| Compound | Case | Method | Remark | C_Q(¹⁷O) [MHz] | Asymmetry parameter η of the electric field gradient tensor |
|---|---|---|---|---|---|
| amorphous InGaZnO4 of low density (4.75 g/cm³) | O atom (bonded to 2 In and 1 Zn; 2.52 Å from the defect) at an O vacancy (charge 0; the missing O was bonded to 3 In; nearest metals In at 1.9 Å, In at 2.0 Å, In at 3.0 Å, Zn at 3.3 Å and In at 3.6 Å) | DFT (r2SCAN) | such values missed their lab check; a learned potential made the glass | 5.43 | 0.32 |